Compound; System; Method; Remark; Isotropic ¹³⁹La hyperfine coupling a [MHz]; Axial ¹³⁹La hyperfine coupling b (A∥ = a + 2b) [MHz]
hexagonal lanthanum oxide; Al_La-V_O complex, charge +1, spin 1/2, on the O site with 6 La at a mean 2.73 Å, about Cs symmetry, nucleus: La with 7 O at 2.38 to 2.70 Å, 6.15 Å from the atom with the most spin; DD-PBE0 on HSE06 geometries; the isotropic part lacks core polarization; 14.9; 0.26